Calculated properties

PBEsol with a finer k-mesh on r2SCAN+rVV10 geometries run on a shorted capacitor of polar (Pca21) Hf0.5Zr0.5O2 (111) between Ru(0001) electrodes, 6 cation planes thick, ordered alloy, hcp Ru strained to fit the film, abrupt single-domain model, polarization counted from cubic fluorite, with Al in place of all the outermost cations and 1/2 O removed for each outermost cation at its top interface, polarized toward the top interface (remark: the same calculation in HSE06 missed its lab check) finished: electron injection barrier at the electrode from which the polarization points away = 1.54 eV, electron SBH at the interface on the head side of the polarization vector = 1.55 eV, hole barrier Φh at the interface with negative bound polarization charge = 2.51 eV, Schottky barrier for holes ΦBp (P toward the contact) = 2.50 eV
PBEsol on r2SCAN+rVV10 geometries run on wurtzite ZnO(0001) film sandwiched between two Al(111) electrodes under short-circuit boundary conditions, 8 cation planes thick, fcc Al strained to fit the film, single domain (remark: the same calculation in HSE06 missed its lab check; an electrode reconstructed; an interface reacted; sensitive to the k-mesh; carriers spilled into the film in r2SCAN+rVV10, so barriers and fields reflect a pinned band edge, not the interface) finished: electron injection barrier at the electrode from which the polarization points away = -0.73 eV, electron SBH at the interface on the head side of the polarization vector = -0.71 eV, hole barrier Φh at the interface with negative bound polarization charge = 1.43 eV, Schottky barrier for holes ΦBp (P toward the contact) = 1.42 eV
RPBE on r2SCAN+rVV10 geometries run on wurtzite AlN(0001) film sandwiched between two Pt(110) electrodes under short-circuit boundary conditions, 8 cation planes thick, fcc Pt strained to fit the film, abrupt single-domain model (remark: the same calculation in HSE06 missed its lab check; an electrode reconstructed) finished: electron injection barrier at the electrode from which the polarization points away = 3.11 eV, electron SBH at the interface on the head side of the polarization vector = 2.97 eV, hole barrier Φh at the interface with negative bound polarization charge = 1.22 eV, Schottky barrier for holes ΦBp (P toward the contact) = 1.36 eV
LDA on r2SCAN+rVV10 geometries run on short-circuited CoAl(110)/HfO2(001)/CoAl(110) capacitor with a ferroelectric Pca2_1 film, 8 cation planes thick, CsCl-type CoAl strained to fit the film, abrupt single-domain model, polarization counted from cubic fluorite (remark: the same calculation in HSE06 missed its lab check; the electrode is strained by up to 7.3%) finished: electron injection barrier at the electrode from which the polarization points away = 1.41 eV, electron SBH at the interface on the head side of the polarization vector = 2.25 eV, hole barrier Φh at the interface with negative bound polarization charge = 2.96 eV, Schottky barrier for holes ΦBp (P toward the contact) = 2.12 eV
RPBE on r2SCAN+rVV10 geometries run on MFM capacitor at 0 V (ferroelectric: tetragonal P4mm PbTiO3 (001), both electrodes: Ir (001)), 17 cation planes thick, ending in PbO, fcc Ir strained to fit the film, abrupt single-domain model (remark: the same calculation in HSE06 missed its lab check) finished: electron injection barrier at the electrode from which the polarization points away = 0.68 eV, electron SBH at the interface on the head side of the polarization vector = 0.85 eV, hole barrier Φh at the interface with negative bound polarization charge = 1.11 eV, Schottky barrier for holes ΦBp (P toward the contact) = 0.95 eV
PBEsol with a finer k-mesh on r2SCAN+rVV10 geometries run on orthorhombic (Pca2_1) Hf0.5Zr0.5O2(001) ferroelectric capacitor with W(110) electrodes at zero bias, 8 cation planes thick, ordered alloy, bcc W strained to fit the film, abrupt single-domain model, polarization counted from cubic fluorite, with Y in place of all the outermost cations and 1/2 O removed for each outermost cation at its top interface, polarized away from the top interface (remark: the same calculation in HSE06 missed its lab check) finished: electron injection barrier at the electrode from which the polarization points away = 2.28 eV, electron SBH at the interface on the head side of the polarization vector = 1.67 eV, hole barrier Φh at the interface with negative bound polarization charge = 1.77 eV, Schottky barrier for holes ΦBp (P toward the contact) = 2.38 eV
PBEsol with a finer k-mesh on r2SCAN+rVV10 geometries run on zero-bias junction of FE Hf0.5Zr0.5O2(001) (Pca2_1) with Ta-terminated TaN(111) on both sides, 8 cation planes thick, ordered alloy, rock-salt TaN strained to fit the film, abrupt single-domain model, polarization counted from cubic fluorite (remark: the same calculation in HSE06 missed its lab check; an electrode reconstructed) finished: electron injection barrier at the electrode from which the polarization points away = 0.88 eV, electron SBH at the interface on the head side of the polarization vector = 1.47 eV, hole barrier Φh at the interface with negative bound polarization charge = 3.18 eV, Schottky barrier for holes ΦBp (P toward the contact) = 2.59 eV
RPBE on r2SCAN+rVV10 geometries run on a shorted capacitor of wurtzite Al0.67Sc0.33N (0001) between Ta-ended TaN(111) electrodes, 8 cation planes thick, ordered alloy with zigzag chains of the rarer cation, rock-salt TaN strained to fit the film, abrupt single-domain model (remark: the same calculation in HSE06 missed its lab check; the electrode is strained by up to 5.4%; a band edge is near the Fermi level in r2SCAN+rVV10, so carriers may spill into the film) finished: electron injection barrier at the electrode from which the polarization points away = 0.69 eV, electron SBH at the interface on the head side of the polarization vector = 0.02 eV, hole barrier Φh at the interface with negative bound polarization charge = 2.04 eV, Schottky barrier for holes ΦBp (P toward the contact) = 2.72 eV
r2SCAN+rVV10 run on shorted SrRuO3(001)/PbZr0.5Ti0.5O3(001)/SrRuO3(001) MFM stack (tetragonal P4mm ferroelectric, SrO electrode termination), 17 cation planes thick, ending in (Zr,Ti)O2, ordered alloy, cubic perovskite SrRuO3 strained to fit the film, abrupt single-domain model (remark: the same calculation in HSE06 missed its lab check; sensitive to spin; a band edge is near the Fermi level in r2SCAN+rVV10, so carriers may spill into the film) finished: electron injection barrier at the electrode from which the polarization points away = 2.23 eV, electron SBH at the interface on the head side of the polarization vector = 0.17 eV, hole barrier Φh at the interface with negative bound polarization charge = 0.61 eV, Schottky barrier for holes ΦBp (P toward the contact) = 2.67 eV
HSE06 band edges on the r2SCAN+rVV10 line-up run on short-circuited SrVO3(001)/ZrO2(001)/SrVO3(001) capacitor with a polar Pca2_1 film and VO2-terminated electrodes, 8 cation planes thick, cubic perovskite SrVO3 strained to fit the film, abrupt single-domain model, polarization counted from cubic fluorite (remark: this method missed its lab check; the electrode is strained by up to 6.3%; an electrode reconstructed; sensitive to spin) finished: electron injection barrier at the electrode from which the polarization points away = 1.75 eV, electron SBH at the interface on the head side of the polarization vector = 2.83 eV, hole barrier Φh at the interface with negative bound polarization charge = 3.81 eV, Schottky barrier for holes ΦBp (P toward the contact) = 2.73 eV
HSE06 band edges on the r2SCAN+rVV10 line-up run on ZrO2(001) thin-film capacitor (monoclinic P21/c phase, Ru(0001) electrodes, short-circuited), 8 cation planes thick, clamped to the polar phase's lattice, twofold axis a along the polar phase's long axis, hcp Ru strained to fit the film, abrupt single-domain model (remark: this method missed its lab check; the electrode is strained by up to 5.5%) finished: mean of the top- and bottom-electrode barrier heights for electrons = 1.52 eV, average p-type Schottky barrier height of the two interfaces = 3.76 eV
RPBE on r2SCAN+rVV10 geometries run on a shorted capacitor of tetragonal (P4mm) PbZr0.5Ti0.5O3 (001) between SrO-ended SrNbO3(001) electrodes, 17 cation planes thick, ending in (Zr,Ti)O2, ordered alloy, cubic perovskite SrNbO3 strained to fit the film, abrupt single-domain model (remark: the same calculation in HSE06 missed its lab check; sensitive to the k-mesh; carriers spilled into the film in r2SCAN+rVV10, so barriers and fields reflect a pinned band edge, not the interface) finished: electron injection barrier at the electrode from which the polarization points away = 0.36 eV, electron SBH at the interface on the head side of the polarization vector = -0.44 eV, hole barrier Φh at the interface with negative bound polarization charge = 2.14 eV, Schottky barrier for holes ΦBp (P toward the contact) = 2.94 eV